Cu2GeTeSe2 (Cmc2_1) | PBEsol | ΔH_mix relative to Cu2GeSe3 (Cmc21) and Cu2GeTe3 (Cmc21): 2.161 meV atom⁻¹